Calculated properties

Calculations on Ca2 Ho1 O6 Ta1 [P2₁/c, No. 14] with r²SCAN yield an average Bader charge of Ca of 1.60 e, an average Bader charge of Ho of 2.17 e, an average Bader charge of Ta of 3.01 e and an average Bader charge of O of -1.40 e. Calculations on Ga4 Ni1 Pt1 Sc2 [Amm2, No. 38] with r²SCAN yield an average Bader charge of Sc of 1.58 e, an average Bader charge of Ni of -0.89 e, an average Bader charge of Pt of -1.75 e and an average Bader charge of Ga of -0.13 e. With r²SCAN, we obtain for Fe8 Ti1 W3 [P3m1, No. 156] an average Bader charge of Ti of 1.43 e, an average Bader charge of W of 0.10 e and an average Bader charge of Fe of -0.22 e. Calculations on Co3Se8 [R-3] with r²SCAN yield an average Bader charge of Co of 0.55 e and an average Bader charge of Se of -0.21 e.